{"formula": "tetragonal MgLi2SiS4", "sg": "I-42m", "xc": "PET-MAD-S 1.6 (machine-learned potential)", "isotropic shear modulus μ (Hill approximation) [GPa]": 20.25, "Young's modulus E in the Hill approximation [GPa]": 52.99, "elastic stiffness coefficient c11 [GPa]": 68.85, "elastic stiffness coefficient c12 [GPa]": 45.07, "elastic stiffness coefficient c13 [GPa]": 34.01, "elastic stiffness coefficient c33 [GPa]": 56.59}
{"formula": "tetragonal Ti2MnIr2PdSn2", "sg": "P-4m2", "xc": "PET-OMat-S (machine-learned potential)", "isotropic shear modulus μ (Hill approximation) [GPa]": 61.09, "Young's modulus E in the Hill approximation [GPa]": 163.6, "elastic stiffness coefficient c11 [GPa]": 231.0, "elastic stiffness coefficient c12 [GPa]": 114.2, "elastic stiffness coefficient c13 [GPa]": 154.4, "elastic stiffness coefficient c33 [GPa]": 220.2}
{"formula": "monoclinic NbWCo3", "sg": "Cc", "xc": "PET-OMat-S (machine-learned potential)", "isotropic shear modulus μ (Hill approximation) [GPa]": 69.17, "Young's modulus E in the Hill approximation [GPa]": 188.5, "Voigt-Reuss-Hill Poisson ratio ν_VRH": 0.363, "longitudinal sound velocity vl (polycrystalline) [km/s]": 5.285, "speed of sound (shear waves, polycrystal) [km/s]": 2.452, "elastic Debye temperature θD [K]": 348.9}
{"formula": "ScPt5P", "sg": "P4/mmm", "xc": "MACE-MPA-0 (machine-learned potential)", "isotropic shear modulus μ (Hill approximation) [GPa]": 68.80, "Young's modulus E in the Hill approximation [GPa]": 186.2, "elastic stiffness coefficient c11 [GPa]": 278.2, "elastic stiffness coefficient c12 [GPa]": 191.3, "elastic stiffness coefficient c13 [GPa]": 152.9, "elastic stiffness coefficient c33 [GPa]": 356.1}
{"formula": "MnFe6Al5", "sg": "Cmmm", "xc": "MACE-MPA-0 (machine-learned potential)", "isotropic shear modulus μ (Hill approximation) [GPa]": 84.19, "Young's modulus E in the Hill approximation [GPa]": 209.5, "Voigt-Reuss-Hill Poisson ratio ν_VRH": 0.244, "longitudinal sound velocity vl (polycrystalline) [km/s]": 6.345, "speed of sound (shear waves, polycrystal) [km/s]": 3.692, "elastic Debye temperature θD [K]": 536.2}
{"formula": "monoclinic ordered Ba2AuSb0.5P0.5", "sg": "P2/m", "xc": "r2SCAN", "isotropic shear modulus μ (Hill approximation) [GPa]": 13.27, "Young's modulus E in the Hill approximation [GPa]": 33.82, "Voigt-Reuss-Hill Poisson ratio ν_VRH": 0.274, "longitudinal sound velocity vl (polycrystalline) [km/s]": 2.704, "speed of sound (shear waves, polycrystal) [km/s]": 1.509}
{"formula": "rhombohedral Pt", "sg": "R-3m", "xc": "EAM (force field)", "isotropic shear modulus μ (Hill approximation) [GPa]": 32.77, "Young's modulus E in the Hill approximation [GPa]": 94.60, "total energy with respect to the face-centered cubic phase [meV per atom]": 2.01, "Voigt-Reuss-Hill Poisson ratio ν_VRH": 0.443, "longitudinal sound velocity vl (polycrystalline) [km/s]": 3.866, "speed of sound (shear waves, polycrystal) [km/s]": 1.235, "observed": "Pt (Fm-3m): longitudinal speed of sound 4.08 km/s (ultrasonic); Pt (fcc, Fm-3m): shear modulus 61 GPa, Young's modulus 171 GPa (293 K, static); Pt (phase not stated): Poisson's ratio 0.39 (polycrystal, annealed, 99.99% pure), transverse speed of sound 1670 m/s, or 1.67 km/s (from measured elastic properties)"}
{"formula": "hexagonal ordered Cd2PdGa0.5Al0.5", "sg": "P-6m2", "xc": "PET-OMat-S (machine-learned potential)", "isotropic shear modulus μ (Hill approximation) [GPa]": 38.38, "Young's modulus E in the Hill approximation [GPa]": 100.1, "elastic stiffness coefficient c11 [GPa]": 146.0, "elastic stiffness coefficient c12 [GPa]": 72.06, "elastic stiffness coefficient c13 [GPa]": 51.66, "elastic stiffness coefficient c33 [GPa]": 128.7}